Computed values

compound; case; method; remark; result
oxygen interstitial in the subsurface region of Rh(110); 1.6 O atoms/nm², most stable site 2.15 to 4.3 Å deep; rev-vdW-DF2; -; "height of O above the clean surface's top atoms -3.79 Å; distance from O to the nearest Rh 1.91 Å; Bader charge of O -0.81 e"
Al-terminated Al3Ti(110) with one Al atom in the surface plane replaced by O; O relaxes off the site; rev-vdW-DF2; -; "height of O above the clean surface's top atoms 0.47 Å; displacement of O from the lattice site 1.96 Å; distance from O to the nearest Al 1.76 Å; distance from O to the nearest Ti 1.81 Å; Bader charge of O -1.32 e; largest displacement of a host atom 0.30 Å"
substitutional O impurity at a lattice site 3.7 Å beneath the (110) surface of Cu; O relaxes off the site; rev-vdW-DF2; -; "height of O above the clean surface's top atoms -2.94 Å; displacement of O from the lattice site 0.97 Å; distance from O to the nearest Cu 2.02 Å; Bader charge of O -0.97 e; largest displacement of a host atom 0.19 Å"
O in place of one Si atom in the top plane of the Si-terminated hexagonal MoSi2(10-11) surface; O relaxes off the site; rev-vdW-DF2; metastable, as the impurity lies lower away from the site; "height of O above the clean surface's top atoms 0.42 Å; displacement of O from the lattice site 2.38 Å; distance from O to the nearest Si 1.68 Å; distance from O to the nearest Mo 1.99 Å; Bader charge of O -1.28 e; largest displacement of a host atom 0.22 Å"
subsurface interstitial O under the Si-terminated C54-TiSi2(111) surface; axes a < b < c, 1.5 O atoms/nm², most stable site up to 2.15 Å deep; rev-vdW-DF2; the clean surface is partly reconstructed; "height of O above the clean surface's top atoms -1.72 Å; distance from O to the nearest Si 1.77 Å; distance from O to the nearest Ti 1.98 Å; Bader charge of O -1.59 e"
O in place of one Ru atom 3.9 Å below the stepped Ru(10-15) surface; O relaxes off the site; rev-vdW-DF2; -; "height of O above the clean surface's top atoms -4.81 Å; displacement of O from the lattice site 0.98 Å; distance from O to the nearest Ru 1.99 Å; Bader charge of O -0.83 e; largest displacement of a host atom 0.06 Å"
the transition state for diffusion of O into the Si-terminated NiSi2(111) surface; 2.0 O atoms/nm², between its most stable site on the surface and that up to 2.58 Å deep; rev-vdW-DF2; -; "height of O above the clean surface's top atoms -1.49 Å; distance from O to the nearest Si 1.71 Å; distance from O to the nearest Ni 2.01 Å; Bader charge of O -1.60 e"